{"compound": "Pd3UO6", "space_group": "P-3m1", "system": "temperature: 300", "method": "Boltzmann equation in PET-OMat, on a structure that the potential relaxed and DFT didn't", "mean lattice thermal conductivity at 300 K by the Boltzmann equation in a learned potential [W/(m K)]": 13.79, "lattice thermal conductivity in its best direction at 300 K by the Boltzmann equation in a learned potential [W/(m K)]": 15.14, "lattice thermal conductivity in its worst direction at 300 K by the Boltzmann equation in a learned potential [W/(m K)]": 11.09, "ratio of the best direction's lattice thermal conductivity to the worst's at 300 K by the Boltzmann equation in a learned potential": 1.37, "mean lattice thermal conductivity with one isotope of each element at 300 K by the Boltzmann equation in a learned potential [W/(m K)]": 14.15, "mean width of the phonons, as a share of their frequency, at 300 K by the Boltzmann equation in a learned potential [%]": 0.9}
{"compound": "Ca3PdO4", "space_group": "C2/m, monoclinic", "system": "temperature: 300", "method": "Boltzmann equation in PET-MAD, on a structure that the potential relaxed and DFT didn't", "mean lattice thermal conductivity at 300 K by the Boltzmann equation in a learned potential [W/(m K)]": 11.15, "lattice thermal conductivity in its best direction at 300 K by the Boltzmann equation in a learned potential [W/(m K)]": 20.95, "lattice thermal conductivity in its worst direction at 300 K by the Boltzmann equation in a learned potential [W/(m K)]": 5.17, "ratio of the best direction's lattice thermal conductivity to the worst's at 300 K by the Boltzmann equation in a learned potential": 4.05, "mean lattice thermal conductivity with one isotope of each element at 300 K by the Boltzmann equation in a learned potential [W/(m K)]": 11.44, "mean width of the phonons, as a share of their frequency, at 300 K by the Boltzmann equation in a learned potential [%]": 1.4}
{"compound": "TbAuTe2", "space_group": "P212121", "system": "temperature: 300", "method": "Boltzmann equation in PET-OMat, on a structure that the potential relaxed and DFT didn't", "mean lattice thermal conductivity at 300 K by the Boltzmann equation in a learned potential [W/(m K)]": 0.68, "lattice thermal conductivity in its best direction at 300 K by the Boltzmann equation in a learned potential [W/(m K)]": 0.76, "lattice thermal conductivity in its worst direction at 300 K by the Boltzmann equation in a learned potential [W/(m K)]": 0.61, "ratio of the best direction's lattice thermal conductivity to the worst's at 300 K by the Boltzmann equation in a learned potential": 1.26, "mean lattice thermal conductivity with one isotope of each element at 300 K by the Boltzmann equation in a learned potential [W/(m K)]": 0.68, "mean width of the phonons, as a share of their frequency, at 300 K by the Boltzmann equation in a learned potential [%]": 3.2}
{"compound": "Rb4CdP2", "space_group": "R-3m, rhombohedral", "system": "temperature: 300", "method": "Boltzmann equation in PET-MAD (on a structure that the potential relaxed and DFT didn't)", "mean lattice thermal conductivity at 300 K by the Boltzmann equation in a learned potential [W/(m K)]": 0.90, "lattice thermal conductivity in its best direction at 300 K by the Boltzmann equation in a learned potential [W/(m K)]": 0.90, "lattice thermal conductivity in its worst direction at 300 K by the Boltzmann equation in a learned potential [W/(m K)]": 0.80, "ratio of the best direction's lattice thermal conductivity to the worst's at 300 K by the Boltzmann equation in a learned potential": 1.12, "mean lattice thermal conductivity with one isotope of each element at 300 K by the Boltzmann equation in a learned potential [W/(m K)]": 0.90, "mean width of the phonons, as a share of their frequency, at 300 K by the Boltzmann equation in a learned potential [%]": 4.4}